tetragonal potassium cadmium tin sulfide K2CdSnS4 [I-4, tetragonal] (P = 0.5 GPa) was studied in hybrid DFT (HSE06), where its theoretical min. direct gap equals 2.803 eV. tetragonal barium copper sulfide BaCu2S2 [I4_1/amd, tetragonal] (biaxial ε∥ = -1%, (001) plane) was studied in HSE03, where its theoretical min. direct gap equals 2.500 eV. Experiment gives unstrained BaCu2S2 (α, Pnma) a band gap of 2.3 eV. Within DFT (r2SCAN), tetragonal carbon tetrachloride [I-42m, tetragonal] is found to have a theoretical min. direct gap of 4.947 eV. tetragonal copper zinc gallium telluride CuZn2GaTe4 [I-42m, tetragonal] (lattice fixed to that of CuCd2GaTe4) was studied in hybrid DFT (HSE06), where its theoretical min. direct gap equals 1.195 eV. Within DFT (r2SCAN), tetragonal TlLi2PO4 [I-42m, tetragonal] (-1% uniaxial deformation along [100]) is found to have a theoretical min. direct gap of 3.850 eV. cubic HfOsIrAl intermetallic [F-43m, cubic] (lattice fixed to that of TiOsIrAl) was studied in B3LYP, where its theoretical min. direct gap equals 1.472 eV. tetragonal scandium tantalate [I4_1/a, tetragonal] was studied in evGW@r²SCAN, where its theoretical min. direct gap equals 6.624 eV. Within DD-r²SCANH, rhombohedral cesium rubidium gold antimonide CsRb2Au3Sb2 [R-3m, rhombohedral] (lattice fixed to that of CsRb2Au3As2) is found to have a theoretical min. direct gap of 1.773 eV.